[mBEEF] AgBrCl (Cm), sheet, 4 layers (remark: doubtful): electron work function = 6.7 eV
[r2SCAN+D3(BJ)] cubic SrIrSi (P2_13): electronic density of states near the Fermi level (within about 0.4 eV) = 0.557 states/eV per atom
[r2SCAN] Nb2Mo3Se10, Ta substituting for Nb (site 2 of 2) in a sheet, 1 in 4: electronic density of states near the Fermi level (within about 0.4 eV) = 0.318 states/eV per atom
[HSE06] Ga2AlPAs2 (Imm2), (010) surface, 17.8 Å film: conduction band minimum below the vacuum level = 4.0 eV